rev-vdW-DF2 predicts that NO adsorbed on Ru(0001) precovered with 1.9 (Cp) per nm² (1.59 nm² cell) has a Bader net charge Q_ads of -0.78 e, an adsorption-induced work function shift Δφ of 0.21 eV and a top harmonic vibrational frequency of the adsorbed species of 1326 cm-1.
rev-vdW-DF2 predicts that Ni(CH3CH(CH3)NCHCHNC(CH3)CH3)(iPr-dad) adsorbed on Ni/Si-terminated NiSi(010) (axes b < a < c) (iPr-dad: 1,4-diisopropyl-1,4-diazabutadiene) (remark: some starts fell apart, so it may be short-lived) has a Bader net charge Q_ads of -2.71 e, a work function change upon adsorption at one adsorbate per 1.73 nm² of -1.37 eV and a top harmonic vibrational frequency of the adsorbed species of 3130 cm-1.
rev-vdW-DF2 gives O3 adsorbed on Ir(211) precovered with 1.8 CH2CHCH2 per nm² (1.09 nm² cell) (remark: a stray imaginary mode, so a lower structure may lie near; an adsorbed state may be short-lived; it may split as it lands) a Bader net charge Q_ads of -0.85 e, an adsorption-induced work function shift Δφ of 0.53 eV and a top harmonic vibrational frequency of the adsorbed species of 719 cm-1.
rev-vdW-DF2 gives CH₂C adspecies on the Al termination of NiAl(100) a Bader net charge Q_ads of -2.45 e, a work function change upon adsorption at one adsorbate per 1.0 nm² of -0.03 eV and a top harmonic vibrational frequency of the adsorbed species of 2980 cm-1.
rev-vdW-DF2 predicts that SiH₃SiH₂ adsorbed on Cl-precovered Mo(321) with 7.2 Cl atoms per nm² (cell cross-section 1.11 nm^2) (remark: the layer rearranges into a higher form than its reference, and a lower one may exist; an adsorbate has partly split; an adsorbed state may be short-lived) has a Bader net charge Q_ads of -0.54 e, an adsorption-induced work function shift Δφ of -0.21 eV and a top harmonic vibrational frequency of the adsorbed species of 2107 cm-1.
rev-vdW-DF2 gives CHCCHCHCHCC on the (100) surface of rhodium a Bader net charge Q_ads of -0.82 e, a work function change upon adsorption at one adsorbate per 1.16 nm² of -0.66 eV and a top harmonic vibrational frequency of the adsorbed species of 3045 cm-1.
rev-vdW-DF2 gives Si2H6 adsorbed on Si-terminated NbSi2(10-12) precovered with 9.1 Cl per nm² (1.53 nm² cell) (remark: the surface itself rearranges; the layer rearranges into a lower form than its reference; an adsorbed state may be short-lived; it may split as it lands; the layer has a lower arrangement that the search missed; the search may have missed a lower arrangement of the layer; may include a further rebuilding of the surface) a Bader net charge Q_ads of 0.02 e, an adsorption-induced work function shift Δφ of -0.02 eV and a top harmonic vibrational frequency of the adsorbed species of 2163 cm-1.
rev-vdW-DF2 predicts that SiH₂I₂/IrSi(011) (b < a < c setting, Si-terminated) with 8.9 Cl/nm² preadsorbed (cell cross-section 1.57 nm^2) (remark: it may split as it lands) has a Bader net charge Q_ads of 0.07 e, an adsorption-induced work function shift Δφ of -0.11 eV and a top harmonic vibrational frequency of the adsorbed species of 2198 cm-1.